| formula | method | remark | lg(k_fwd/s⁻¹) at 200 °C | lg(k_fwd/s⁻¹) at 300 °C | lg(k_fwd/s⁻¹) at 400 °C | log10 of the site-normalized backward rate constant in s⁻¹ at unit coverages, 300 °C |
|---|---|---|---|---|---|---|
| Mo(NH2)F* → MoF* + NH2* on the Mo/N-terminated β-Mo2N(001) surface | harmonic transition-state theory on optB88-vdW//rev-vdW-DF2 | the same calculation in rev-vdW-DF2 missed its lab check on barriers | 2.8 | 4.8 | 6.2 | 8.8 |